{"formula": "InGaZnO4 in the amorphous phase", "case": "In atom (with a share of the trapped electrons; neighbours O at 2.09, 2.13, 2.18 and 2.42 Å; nearest metal Zn at 2.67 Å; 1.81 Å from the defect) at an O vacancy (charge 0; the missing O was bonded to 2 In, 1 Ga and 1 Zn; nearest metals In at 1.8 Å, Zn at 1.9 Å, Ga at 2.2 Å, In at 2.7 Å and Zn at 3.2 Å)", "xc": "r²SCAN ΔSCF", "remark": "not checked against measurements; a learned potential made the glass", "In 3d chemical shift in binding energy, referenced to the average of all In sites in the defect-free film [eV]": -0.92}
{"formula": "a-InGaZnO (In:Ga:Zn = 2:1:2)", "case": "In atom (with a share of the trapped electrons; neighbours O at 2.08, 2.35, 2.35 and 2.48 Å; nearest metal In at 2.87 Å; 2.06 Å from the defect) at an O vacancy holding one H (charge -1; as H on metal; the missing O was bonded to 3 In; nearest metals In at 2.1 Å, In at 2.1 Å, In at 2.2 Å, Ga at 3.3 Å and In at 3.3 Å)", "xc": "r²SCAN ΔSCF", "remark": "not checked against measurements; a learned potential made the glass; metals trap two of the electrons, and in HSE06 such forms are almost never as stable as charge +1; without the cell's charged background, about 0.2 eV higher per unit of positive charge", "In 3d chemical shift in binding energy, referenced to the average of all In sites in the defect-free film [eV]": -0.10}
{"formula": "bixbyite In2O3", "sg": "Ia-3", "case": "interstitial H next to interstitial O, charge +1, atom: In with 7 O at 2.12 to 2.35 Å, 2.2 Å from the defect", "xc": "r²SCAN ΔSCF", "remark": "such values missed their lab check, which had only other elements", "In 3d XPS chemical shift vs. the equivalent site in the defect-free crystal [eV]": 0.73, "In 3d core-level shift with respect to the site-averaged pristine bulk value [eV]": 0.75, "initial-state component of the indium 3d XPS chemical shift, referenced to the same crystallographic site in the defect-free host [eV]": 0.70, "ΔE_B(In 3d) due to final-state effects (vs. the same site in the pristine host) [eV]": 0.03}
{"formula": "amorphous In-Ga-Zn oxide (In:Ga:Zn = 3:2:1)", "case": "In atom (neighbours O at 2.01, 2.14, 2.20 and 2.22 Å; H at 1.85 Å; nearest metal Ga at 2.86 Å; 1.85 Å from the defect) at an O vacancy holding one H (charge +1; as H on metal; the missing O was bonded to 3 In and 1 Ga; nearest metals In at 1.9 Å, In at 2.2 Å, In at 2.6 Å, Ga at 2.7 Å and In at 3.8 Å)", "xc": "LAK ΔSCF on r²SCAN geometries", "remark": "not checked against measurements; a learned potential made the glass; without the cell's charged background, about 0.2 eV higher per unit of positive charge", "In 3d chemical shift in binding energy, referenced to the average of all In sites in the defect-free film [eV]": 0.14}
{"formula": "a-InGaZnO (In:Ga:Zn = 1:3:6)", "case": "metal with a share of the trapped electrons at interstitial H (charge -1; with two electrons trapped on metals)", "xc": "LAK ΔSCF on r²SCAN geometries", "remark": "not checked against measurements; a learned potential made the glass; without the cell's charged background, about 0.2 eV higher per unit of positive charge; some sites may ionize in a larger cell; some sites include a lasting rearrangement of the glass; most sites are probably less stable than at charge +1", "average In 3d chemical shift at 11 indium sites from the mean indium binding energy in the defect-free film [eV]": -0.51, "lowest In 3d chemical shift from the mean indium binding energy in the defect-free film (11 sites where the atom is indium) [eV]": -0.99, "In 3d chemical shift with respect to the average In 3d binding energy in the defect-free film, highest of 11 sites where that atom is indium [eV]": -0.06, "average Zn 2p chemical shift at 10 zinc sites from the mean zinc binding energy in the defect-free film [eV]": -0.16, "lowest Zn 2p chemical shift from the mean zinc binding energy in the defect-free film (10 sites where the atom is zinc) [eV]": -1.17, "Zn 2p chemical shift with respect to the average Zn 2p binding energy in the defect-free film, highest of 10 sites where that atom is zinc [eV]": 0.41}
{"formula": "amorphous In-Ga-Zn oxide (In:Ga:Zn = 4:2:3)", "case": "In atom (with a share of the trapped electrons; neighbours O at 2.10, 2.13 and 2.23 Å; nearest metal Zn at 2.61 Å; 4.19 Å from the defect) at an O vacancy holding one H (charge -1; as H on metal; the missing O was bonded to 3 In and 1 Zn; nearest metals In at 2.2 Å, In at 2.2 Å, Zn at 2.3 Å, In at 2.3 Å and Ga at 3.2 Å)", "xc": "r²SCAN ΔSCF", "remark": "not checked against measurements; a learned potential made the glass; it may ionize in a larger cell; metals trap two of the electrons, and in HSE06 such forms are almost never as stable as charge +1; without the cell's charged background, about 0.2 eV higher per unit of positive charge", "In 3d chemical shift in binding energy, referenced to the average of all In sites in the defect-free film [eV]": -0.79}
{"formula": "a-InGaZnO (In:Ga:Zn = 3:1:1)", "case": "metal with a share of the trapped electrons at interstitial H (charge -1; with two electrons trapped on metals)", "xc": "r²SCAN ΔSCF", "remark": "not checked against measurements; a learned potential made the glass; without the cell's charged background, about 0.2 eV higher per unit of positive charge; most sites may ionize in a larger cell; most sites include a lasting rearrangement of the glass; most sites are probably less stable than at charge +1", "average In 3d chemical shift at 17 indium sites from the mean indium binding energy in the defect-free film [eV]": -0.44, "lowest In 3d chemical shift from the mean indium binding energy in the defect-free film (17 sites where the atom is indium) [eV]": -0.99, "In 3d chemical shift with respect to the average In 3d binding energy in the defect-free film, highest of 17 sites where that atom is indium [eV]": -0.01, "average In 3d binding energy shift of the 4 In atoms coordinated by 3 O, with respect to the In average in the defect-free film [eV]": -0.42, "average In 3d binding energy shift of the 8 In atoms coordinated by 4 O, with respect to the In average in the defect-free film [eV]": -0.48, "average In 3d binding energy shift of the 5 In atoms coordinated by 5 O, with respect to the In average in the defect-free film [eV]": -0.38}
{"formula": "amorphous In-Ga oxide (In:Ga = 1:5)", "case": "In atom (with a share of the trapped electrons; neighbours O at 2.19, 2.24, 2.25 and 2.55 Å; nearest metal Ga at 2.64 Å; 3.01 Å from the defect) at interstitial H (charge -1; as a hydroxyl; nearest metals Ga at 2.5 Å, In at 2.5 Å, Ga at 2.5 Å, Ga at 2.8 Å and In at 2.9 Å)", "xc": "LAK ΔSCF on r²SCAN geometries", "remark": "not checked against measurements; a learned potential made the glass; metals trap two of the electrons, and in HSE06 such forms are almost never as stable as charge +1; without the cell's charged background, about 0.2 eV higher per unit of positive charge", "In 3d chemical shift in binding energy, referenced to the average of all In sites in the defect-free film [eV]": -0.41}
{"formula": "a-InGaZnO (In:Ga:Zn = 2:1:1)", "case": "In atom (with a share of the trapped electrons; neighbours O at 2.08, 2.11, 2.21 and 2.27 Å; nearest metal In at 3.03 Å; 2.26 Å from the defect) at an O vacancy holding one H (charge -1; as H on metal; the missing O was bonded to 2 In and 1 Ga; nearest metals In at 1.9 Å, Ga at 2.1 Å, In at 2.3 Å, Zn at 2.7 Å and Zn at 3.2 Å)", "xc": "LAK ΔSCF on r²SCAN geometries", "remark": "not checked against measurements; a learned potential made the glass; it may ionize in a larger cell; metals trap two of the electrons, and in HSE06 such forms are almost never as stable as charge +1; without the cell's charged background, about 0.2 eV higher per unit of positive charge", "In 3d chemical shift in binding energy, referenced to the average of all In sites in the defect-free film [eV]": -0.67}
{"formula": "amorphous In-Ga-O with In:Ga = 2:1", "case": "In atom (with a share of the trapped electrons; neighbours O at 2.14, 2.16, 2.23 and 2.24 Å; nearest metal In at 2.90 Å; 1.81 Å from the defect) at an O vacancy (charge 0; the missing O was bonded to 2 In and 1 Ga; nearest metals In at 1.5 Å, In at 1.8 Å, Ga at 1.9 Å, Ga at 3.5 Å and In at 3.6 Å)", "xc": "LAK ΔSCF on r²SCAN geometries", "remark": "not checked against measurements; a learned potential made the glass", "In 3d chemical shift in binding energy, referenced to the average of all In sites in the defect-free film [eV]": -0.39}
{"formula": "a-InGaZnO (In:Ga:Zn = 3:1:2)", "case": "In atom (neighbours O at 2.11, 2.13, 2.27, 2.30 and 2.34 Å; H at 1.85 Å; nearest metal Zn at 3.05 Å; 1.85 Å from the defect) at an O vacancy holding one H (charge -1; as H on metal; the missing O was bonded to 4 In; nearest metals In at 1.9 Å, In at 2.0 Å, In at 2.3 Å, In at 2.3 Å and Ga at 3.5 Å)", "xc": "r²SCAN ΔSCF", "remark": "not checked against measurements; a learned potential made the glass; metals trap two of the electrons, and in HSE06 such forms are almost never as stable as charge +1; without the cell's charged background, about 0.2 eV higher per unit of positive charge", "In 3d chemical shift in binding energy, referenced to the average of all In sites in the defect-free film [eV]": 0.12}
{"formula": "amorphous Al2O3 on amorphous InGaZnO4", "case": "In atom (bonded to 3 O at 2.06 to 2.19 Å and 1 N at 2.16 Å; bonded to the added N; 1.0 Å into the amorphous Al2O3 from the interface) at an O vacancy with added N (charge -1; 2.6 Å into the amorphous Al2O3 from the interface) in a stack", "xc": "r²SCAN ΔSCF on HSE06 geometries", "remark": "atoms' shifts narrowly missed their lab check; one small model of the interface; includes a wider rearrangement of the stack", "ΔBE (In 3d, same atom, with defect minus without) [eV]": 0.19}
{"formula": "CuAu-type In0.5Ga0.5As", "case": "point defect C_As, In and Ga in alternate (001) planes (the real alloy is mostly random), charge -1, atom: In with 1 C at 2.26 Å and 3 As at 2.66 to 2.69 Å, 2.3 Å from the defect", "xc": "r²SCAN ΔSCF", "remark": "such values missed their lab check, which had only other elements; one k-point can split like atoms by about 0.3 eV", "In 3d XPS chemical shift relative to the defect-free host [eV]": -0.30, "initial-state term of ΔE_B(In 3d) (defective minus perfect crystal) [eV]": -0.35, "final-state relaxation contribution to the In 3d BE shift from the perfect-lattice value [eV]": 0.05}
{"formula": "cation-terminated In0.5Ga0.5As(001)/Al2O3 heterostructure", "case": "In atom (bonded to 3 O at 2.08 to 2.29 Å and 2 As at 2.64 to 2.76 Å; 0.3 Å into the In0.5Ga0.5As from the interface) in a stack", "xc": "PBEsol ΔSCF on HSE06 geometries", "remark": "atoms' shifts narrowly missed their lab check; one small model of the interface; the alloy is an ordered stand-in", "ΔBE(In 3d) vs. the In0.5Ga0.5As interior mean [eV]": -0.06, "initial-state In 3d CLS (vs. In0.5Ga0.5As interior average) [eV]": -0.53, "final-state part of the In 3d CLS (vs. In0.5Ga0.5As interior mean) [eV]": 0.47}
{"formula": "amorphous In-Zn-O with In:Zn = 1:2", "case": "In atom (with a share of the trapped electrons; neighbours O at 2.20, 2.21 and 2.23 Å; H at 2.44 Å; nearest metal In at 2.96 Å; 1.91 Å from the defect) at an O vacancy holding one H (charge -1; as H on metal; the missing O was bonded to 4 In; nearest metals In at 1.9 Å, In at 2.2 Å, In at 2.3 Å, In at 2.7 Å and Zn at 2.9 Å)", "xc": "LAK ΔSCF on r²SCAN geometries", "remark": "not checked against measurements; a learned potential made the glass; it may ionize in a larger cell; metals trap two of the electrons, and in HSE06 such forms are almost never as stable as charge +1; without the cell's charged background, about 0.2 eV higher per unit of positive charge", "In 3d chemical shift in binding energy, referenced to the average of all In sites in the defect-free film [eV]": -0.35}
{"formula": "amorphous In-Ga-O with In:Ga = 1:1", "case": "In atom (neighbours O at 2.09, 2.09, 2.10, 2.13 and 2.15 Å; nearest metal Ga at 3.20 Å; 2.33 Å from the defect) at an O vacancy (charge +2; the missing O was bonded to 3 In and 1 Ga; nearest metals Ga at 2.0 Å, In at 2.3 Å, In at 2.5 Å, In at 2.7 Å and In at 3.3 Å)", "xc": "HSE06 ΔSCF on r²SCAN geometries", "remark": "not checked against measurements; a learned potential made the glass; without the cell's charged background, about 0.2 eV higher per unit of positive charge", "In 3d chemical shift in binding energy, referenced to the average of all In sites in the defect-free film [eV]": -0.01}
{"formula": "a-InGaZnO (In:Ga:Zn = 5:1:6)", "case": "In atom (neighbours O at 2.08, 2.13, 2.16 and 2.20 Å; H at 1.85 Å; nearest metal Zn at 2.81 Å; 1.85 Å from the defect) at interstitial H (charge -1; as H on metal; nearest metals In at 1.9 Å, Zn at 1.9 Å, Zn at 3.0 Å, In at 3.1 Å and In at 3.3 Å)", "xc": "LAK ΔSCF on r²SCAN geometries", "remark": "not checked against measurements; a learned potential made the glass; usually not the lowest form at this charge; without the cell's charged background, about 0.2 eV higher per unit of positive charge", "In 3d chemical shift in binding energy, referenced to the average of all In sites in the defect-free film [eV]": -0.22}
{"formula": "a-InGaZnO (In:Ga:Zn = 10:1:1)", "case": "In atom (neighbours O at 2.11, 2.16, 2.17, 2.17 and 2.23 Å; H at 2.00 Å; nearest metal In at 3.19 Å; 2.0 Å from the defect) at an O vacancy holding two H (charge 0; as two H on metals; the missing O was bonded to 4 In; nearest metals In at 2.1 Å, In at 2.2 Å, In at 2.3 Å, In at 2.3 Å and In at 3.4 Å)", "xc": "LAK ΔSCF on r²SCAN geometries", "remark": "not checked against measurements; a learned potential made the glass", "In 3d chemical shift in binding energy, referenced to the average of all In sites in the defect-free film [eV]": 0.06}
{"formula": "amorphous In-Ga-O with In:Ga = 3:1", "case": "In atom (with a share of the trapped electrons; neighbours O at 2.17, 2.25, 2.26, 2.28 and 2.42 Å; nearest metal In at 3.11 Å; 3.41 Å from the defect) at interstitial H (charge -1; as a hydroxyl; nearest metals In at 2.5 Å, In at 2.5 Å, In at 2.8 Å, In at 3.0 Å and In at 3.1 Å)", "xc": "LAK ΔSCF on r²SCAN geometries", "remark": "not checked against measurements; a learned potential made the glass; it may ionize in a larger cell; metals trap two of the electrons, and in HSE06 such forms are almost never as stable as charge +1; includes a lasting rearrangement of the glass; without the cell's charged background, about 0.2 eV higher per unit of positive charge", "In 3d chemical shift in binding energy, referenced to the average of all In sites in the defect-free film [eV]": -0.28}
{"formula": "amorphous In-Zn-O with In:Zn = 5:1", "case": "In atom (neighbours O at 2.12, 2.13, 2.16, 2.23, 2.28 and 2.28 Å; nearest metal In at 2.97 Å), pristine, quenched model 2", "xc": "LAK ΔSCF on r²SCAN geometries", "remark": "not checked against measurements; a learned potential made the glass", "In 3d chemical shift in binding energy, referenced to the average of all In sites in the defect-free film [eV]": 0.00}
{"formula": "a-InGaZnO (In:Ga:Zn = 4:1:1)", "case": "In atom (with a share of the trapped electrons; neighbours O at 2.15, 2.21, 2.24 and 2.35 Å; nearest metal Ga at 2.71 Å; 4.44 Å from the defect) at an O vacancy holding one H (charge -1; as H on metal; the missing O was bonded to 2 In and 2 Ga; nearest metals Ga at 1.8 Å, Ga at 2.2 Å, In at 2.3 Å, In at 2.3 Å and Ga at 3.4 Å)", "xc": "LAK ΔSCF on r²SCAN geometries", "remark": "not checked against measurements; a learned potential made the glass; the structure isn't a minimum in HSE06; it may ionize in a larger cell; metals trap two of the electrons, and in HSE06 such forms are almost never as stable as charge +1; without the cell's charged background, about 0.2 eV higher per unit of positive charge", "In 3d chemical shift in binding energy, referenced to the average of all In sites in the defect-free film [eV]": -0.24}
{"formula": "non-crystalline HfO2 layer over a non-crystalline In2O3 underlayer", "case": "In atom (bonded to 5 O at 2.07 to 2.18 Å; 1.4 Å into the amorphous In2O3 from the interface) in a stack", "xc": "PBEsol ΔSCF on HSE06 geometries", "remark": "atoms' shifts narrowly missed their lab check; one small model of the interface", "In 3d core-level shift with respect to the mean binding energy in the a-In2O3 interior [eV]": -0.06, "initial-state shift ΔE_B of the In 3d level relative to its mean in the interior of the amorphous In2O3 [eV]": -0.07, "total minus initial-state In 3d core-level shift (both relative to the mean line inside the amorphous In2O3) [eV]": 0.01}
{"formula": "amorphous In-Ga-O with In:Ga = 1:2", "case": "In atom (neighbours O at 2.11, 2.13, 2.15 and 2.19 Å; H at 1.83 Å; nearest metal Ga at 3.09 Å; 1.83 Å from the defect) at an O vacancy holding one H (charge +1; as H on metal; the missing O was bonded to 1 In and 3 Ga; nearest metals Ga at 2.1 Å, Ga at 2.1 Å, In at 2.2 Å, Ga at 2.4 Å and Ga at 3.2 Å)", "xc": "HSE06 ΔSCF on r²SCAN geometries", "remark": "not checked against measurements; a learned potential made the glass; without the cell's charged background, about 0.2 eV higher per unit of positive charge", "In 3d chemical shift in binding energy, referenced to the average of all In sites in the defect-free film [eV]": 0.27}
{"formula": "a-InGaZnO (In:Ga:Zn = 5:1:3)", "case": "nearest metal to an H on metal at interstitial H (charge -1)", "xc": "LAK ΔSCF on r²SCAN geometries", "remark": "not checked against measurements; a learned potential made the glass; without the cell's charged background, about 0.2 eV higher per unit of positive charge; some sites include a lasting rearrangement of the glass; most sites probably have a lower form", "average In 3d chemical shift at 9 indium sites from the mean indium binding energy in the defect-free film [eV]": -0.21, "lowest In 3d chemical shift from the mean indium binding energy in the defect-free film (9 sites where the atom is indium) [eV]": -0.51, "In 3d chemical shift with respect to the average In 3d binding energy in the defect-free film, highest of 9 sites where that atom is indium [eV]": 0.02, "average Zn 2p chemical shift at 7 zinc sites from the mean zinc binding energy in the defect-free film [eV]": -0.15, "lowest Zn 2p chemical shift from the mean zinc binding energy in the defect-free film (7 sites where the atom is zinc) [eV]": -0.33, "Zn 2p chemical shift with respect to the average Zn 2p binding energy in the defect-free film, highest of 7 sites where that atom is zinc [eV]": 0.12}